Q: What does r²SCAN give for the (100) surface of La3Bi5O12 (space group I-43m)?
A: The VBM depth below vacuum is 4.64 eV.

Task: estimate the r²SCAN result for Nb2Ni3Si (space group R-3m).
Answer: formation energy from the elements -0.51 eV per atom